Calculated properties

We ran DFT-HSE06 on MgPtSn [F-43m] and found that its density of states within about 0.2 eV of the Fermi level is 0.365 states/eV per atom, its mean Fermi velocity is 11.37 10⁵ m/s, its shear modulus (Hill average) is 34.41 GPa, its Young's modulus (Hill average) is 92.66 GPa, its elastic constant C11 is 144.4 GPa and its elastic constant C12 is 78.66 GPa.
We ran LDA+SOC on Ag2InTi [Fm-3m] and found that its density of states within about 0.2 eV of the Fermi level is 0.615 states/eV per atom and its mean Fermi velocity is 3.643 10⁵ m/s.